Computed values

OH-terminated amorphous SiO2 (4.1 OH nm⁻²), O atom (in a molecule with no bond to the surface; bonded to C; accepting 2 H bonds from O) of intact adsorbed acetylacetone (enol), surface coverage 0.69 nm⁻² | r²SCAN+rVV10 (remark: one small patch, and a learned potential made the glass; the surface is metastable, as it has a lower form) | length of the O–C bond 1.27 angstrom | shortest d(H···A) of the accepted O–H···A hydrogen bonds 1.45 angstrom | vertical position with respect to the top non-H surface atom prior to adsorption -0.3 angstrom
SiN(C(CH3)(NCH(CH3)2))(CH(CH3)2) adsorbed on Ni/Si-terminated NiSi(111) | optB88-vdW//rev-vdW-DF2 (remark: the same calculation in rev-vdW-DF2 missed its lab check) | energy of formation from CH4(g), NH3(g), SiH4(g) and H2(g) 4.17 eV
gaseous TaI4, name: tantalum tetraiodide | PBE0-D3(BJ)//ωB97X-D3(BJ) (remark: not checked against measurements) | vertical ionisation energy (VIE) 6.67 eV | first adiabatic ionization energy 6.64 eV | electron affinity E(optimized neutral) − E(optimized anion) 2.40 eV
reduced-density amorphous InGaZnO4 (ρ = 4.75 g cm⁻³), O atom (neighbours Zn at 1.99 Å (which has 4 O), Zn at 2.12 Å (4 O), In at 2.13 Å (3 O), In at 2.19 Å (5 O); 2.62 Å from the defect) at an O vacancy (charge +1; the missing O was bonded to 3 In and 1 Ga; nearest metals In at 2.3 Å, Ga at 2.3 Å, In at 2.4 Å, In at 2.5 Å and In at 3.6 Å) | LAK on r²SCAN geometries (remark: not checked against measurements; a learned potential made the glass; this form is never the stable one in HSE06) | ¹⁷O isotropic hyperfine coupling constant -38.3 MHz | smallest-magnitude ¹⁷O A-tensor principal component -28.5 MHz | intermediate-magnitude principal value of the ¹⁷O hyperfine tensor -28.7 MHz | ¹⁷O hyperfine tensor eigenvalue of greatest magnitude -57.5 MHz
Ta2N (P-3m1), (0001) single crystal, in-plane transport perpendicular to [11-20], fully diffuse surface scattering (p = 0) | r²SCAN + a Boltzmann size-effect model (remark: not checked against measurements; its bulk resistivity comes from a calculation that missed its lab check) | ρ(295 K) of a square wire, w = h = 5 nm 46.5 μΩ cm | ρ(295 K) of a square wire, w = h = 10 nm 34.0 μΩ cm | ρ(295 K) of a square wire, w = h = 20 nm 27.8 μΩ cm
gas-phase reaction Si(CH3)3(N(CH3)2) + Si(OCH3)(OSiH3)3 → Si(CH3)3(OCH3) + Si(OSiH3)3(N(CH3)2), second reactant: a molecular model of a methoxy group; surface modeled: silica | ωB97X-D3(BJ) | singlet TS entropy relative to isolated reactants (T = 298 K, p = 1 bar) -290.5 J/(mol K) | ZPE contribution to ΔH‡ relative to the separated reactants on the singlet surface 17.4 kJ mol⁻¹
clean (110) surface of molybdenum, C atom (in C6H18HfN3; bonded to 3 H and N; C-N 1.47 Å; one of 5 alike) of the adsorbed product of the step Hf(NMe2)4 → Hf(NMe2)3* + NMe2*, surface coverage 0.89 nm⁻² | r²SCAN ΔSCF on r²SCAN+rVV10 geometries (remark: its lab check passed, but had no case like this; the product may have lower forms) | binding energy of the C 1s photoemission line (zero at the Fermi level, calibrated using one measured line) 285.64 eV
homogeneous gas reaction in which MoO2F2 and AlH(CH3)2 swap ligands to yield MoH(O)2F and Al(CH3)2F | PBE0-D3(BJ)//ωB97X-D3(BJ) (remark: not checked against measurements) | enthalpy of the singlet transition state for step 2 of 2 relative to the separated reactants at 298 K -110.6 kJ mol⁻¹
bare cobalt(0001), reaction Hf(NMe2)4 → Hf(NMe2)3* + NMe2* (Hf(NMe2)4 = tetrakis(dimethylamido)hafnium) at a full inhibitor layer of bis(dimethylamino)dimethylsilane (bound by SiMe2(NMe2)2 → SiC6H17N2* + ½ H2; 0.7 per nm²), supercell area of 1.47 nm² | optB88-vdW//r²SCAN+rVV10 (remark: not checked against measurements; an unconfirmed saddle; the inhibitors move aside, over an unknown barrier) | energy of the transition state with respect to the separated reactants -1.44 eV | barrier height measured from the adsorbed state 0.47 eV
the gas-phase ion-pair formation e⁻ + ZrCl3(NC4H8) → ZrCl3⁻ + NC4H8⁺ (rearranged) + e⁻, ligand: pyrrolidino | PBE0-D3(BJ)//ωB97X-D3(BJ) (remark: not checked against measurements; a ground state's spin is unsure) | thermochemical threshold at 0 K 7.73 eV
the gas-phase dissociative ionization e⁻ + SiMe3 → SiMe2 + CH3⁺ + 2 e⁻ | B2GP-PLYP-D3(BJ)//ωB97X-D3(BJ) (remark: not checked against measurements) | thermochemical threshold at 0 K 12.46 eV
gas-phase reaction PdCl2(tmeda) → PdCl2 + tmeda, tmeda: tetramethylethylenediamine | CCSD(T)//PBE0-D3(BJ) (remark: not checked against measurements; spin-orbit coupling is treated only roughly; a large T1 diagnostic) | bond dissociation enthalpy at 298 K 359.6 kJ mol⁻¹
product-side complex on the gas-phase ligand-exchange pathway from RuF5 + AlH3 to RuHF4 + AlH2F, spin multiplicity 4 | ωB97X-D3(BJ) (ωB97X-V for some structures) (remark: a structure keeps a stray imaginary mode) | molar entropy at 298 K and 1 bar referenced to the isolated reactants -131.6 J/(mol K)
YCBr (C2/m), geometry optimized at the r²SCAN level, axis convention b < a < c | r²SCAN+SOC + Boltzmann transport with a constant mean free path (remark: the same calculation in r2SCAN missed its lab check; without dispersion, so weakly bound layers or chains may lie too far apart; so anisotropic that a polycrystal's value can lie far from the mean; numerically unsure, as it hardly conducts in one direction) | Hall carrier density at 295 K from the absolute value of the average Hall coefficient 1.25 ×10²² cm⁻³
F on O's site in amorphous In-Ga-Zn oxide (In:Ga:Zn = 1:2:1), charge +1, as a fluoride ion, with F bonded to Ga at 1.86 Å, In at 2.15 Å, Zn at 2.29 Å | r2SCAN meta-GGA (remark: a learned potential made the glass) | highest local vibrational mode frequency of the defect (harmonic, frozen host) 515 cm⁻¹ | Bader charge on that F atom -0.80 e
the gas-phase dissociative ionization e⁻ + GaMe2(OPh) → GaMe(OPh) + CH3⁺ + 2 e⁻ | ωB97M-V//ωB97X-D3(BJ) (remark: not checked against measurements) | thermochemical threshold at 0 K 12.98 eV